First-principles data

* Fe2MoV5 [I4/mmm], W_Mo center, substituted fraction x = 1/4: PBEsol substitution energy E_sub 0.21 eV
* Ga2PdIr2FeTi2 [P-4m2]: vdW-DF-cx calculated band-gap energy 0.00 eV
* 6H-lead(II) iodide [P3m1]: PBE0@PBE calculated band-gap energy 3.63 eV [experiment: PbI2 (2H, P-3m1): band gap 2.53 eV]
* Ga2InAs2Sb(100) slab [I-4m2], 8.4 Å thick film: PBEsol conduction band minimum below the vacuum level 4.09 eV